Simulation summary

Within rev-vdW-DF2, Zr2SnPtS8 in C2/m is found to have a hole eff. mass (directional harmonic avg.) of 0.551 mₑ.
ordered K2AgSb0.5As0.5 in Amm2, no. 38 was studied in DFT (PBE), where its hole eff. mass (directional harmonic avg.) equals 1.470 mₑ, its G_Hill equals 9.10 GPa, its E_Hill equals 23.44 GPa, its max. Γ phonon freq. (computed cell) equals 201.9 1/cm, its energy of mixing ΔE_mix (reference states: K2AgAs and K2AgSb, both in space group Cmcm) equals 2.681 meV/atom and its ν_VRH equals 0.288.